Computed values

With r²SCAN+D4, we obtain for SbNS2Cl6 (Immm) a magnetic moment of 0.00 μB per atom.
With HSE, we obtain for ZnBe2N2 (I4/mmm) a magnetic moment of 0.00 μB per atom.
With HSE, we obtain for pyrochlore Sn2Lu2O7 a magnetic moment of 0.00 μB per atom.
Calculations on Al3Ni5Si2 (I4/m) with GGA-PBE yield a magnetic moment of 0.00 μB per atom.
Calculations on Sn2MnLiS6 (C2/m) with GGA-PBE yield a magnetic moment of 0.00 μB per atom.
Calculations on BiLa4O4Br (Imma) with r²SCAN yield a magnetic moment of 0.00 μB per atom.
With r²SCAN, we obtain for Be6HfB6 (R-3m) a magnetic moment of 0.00 μB per atom.
Calculations on RuHfP (P-62m) with GGA-PBE yield a magnetic moment of 0.00 μB per atom.
Calculations on LiSrVS4 (I-4) with GGA-PBE yield a magnetic moment of 0.00 μB per atom.
Calculations on monoclinic CoSb2 with r²SCAN yield a magnetic moment of 0.00 μB per atom.
With rev-vdW-DF2, we obtain for InAgI2 (I4/mcm) a magnetic moment of 0.00 μB per atom.
Calculations on WScO4 (P-1) with r²SCAN yield a magnetic moment of 0.00 μB per atom.
With r²SCAN+rVV10, we obtain for CsICl (I4/mmm) a magnetic moment of 0.00 μB per atom.
With rev-vdW-DF2, we obtain for GaNaCs2P2 (Ibam) a magnetic moment of 0.00 μB per atom.
Calculations on ZrPtGe (F-43m) with GGA-PBE yield a magnetic moment of 0.00 μB per atom.
With r²SCAN+U, we obtain for Ni3Cd2F15 (R3) a magnetic moment of 0.15 μB per atom.